Calculations on Ba$_2$La$_6$O$_{11}$ in R$\bar{3}$m, no. 166 with r²SCAN+rVV10 yield an E$_f$ of -3.55 eV atom⁻¹.
Calculations on RbFe$_2$O$_4$ in I$\bar{4}$, no. 82 with r2SCAN meta-GGA yield a maximum atomic magnetic moment μ$_{max}$ of 3.47 μB, a saturation magnetisation μ_0M_s of 0.10 T and a ferromagnetic stabilization energy relative to the lowest competing magnetic order of -316 meV per magnetic atom.